compound	case	functional	remark	result
amorphous ternary oxide containing indium and zinc in a mole ratio of 1 to 2	O atom (bonded to 4 Zn; 3.45 Å from the defect) at an O vacancy (charge +2; the missing O was bonded to 1 In and 3 Zn; nearest metals Zn at 1.6 Å, Zn at 2.2 Å, Zn at 2.2 Å, In at 3.2 Å and In at 3.3 Å)	LAK on r2SCAN geometries	such values missed their lab check; a learned potential made the glass; includes a lasting rearrangement of the glass	C_Q(¹⁷O) -1.57 MHz
amorphous Ga-Zn oxide (Ga:Zn = 1:5)	O atom (bonded to 4 Zn; 2.90 Å from the defect) at interstitial H (charge -1; as a hydroxyl; nearest metals Zn at 2.4 Å, Zn at 2.5 Å, Zn at 2.6 Å, Zn at 2.6 Å and Zn at 2.8 Å)	r2SCAN	such values missed their lab check; a learned potential made the glass; it may ionize in a larger cell; metals trap two of the electrons, and in HSE06 such forms are almost never as stable as charge +1; includes a lasting rearrangement of the glass	C_Q(¹⁷O) -1.35 MHz; asymmetry η_Q of the quadrupole coupling tensor 0.71